Computed values

At the revPBE level, TaVO4 in Cmmm (spins ferromagnetic) shows a N(E) within ~0.4 eV of EF of 0.473 states/eV per atom, a spin polarisation near the Fermi level of 93.84 % and a max. atomic spin moment ms of 1.647 μ_B.